In4PbGe3Te4 [Cm] by PET-OMAD-S (machine-learned potential) (remark: doubtful: it includes the strain energy of another functional's geometry) => mixing enthalpy with respect to R-3m InGeTe and R-3m InPbTe -0.389 meV per atom
monoclinic In4Pb3GeTe4 [Cm] by DFT-HSE06 (remark: doubtful: it includes the strain energy of another functional's geometry) => mixing enthalpy with respect to R-3m InGeTe and R-3m InPbTe -0.340 meV per atom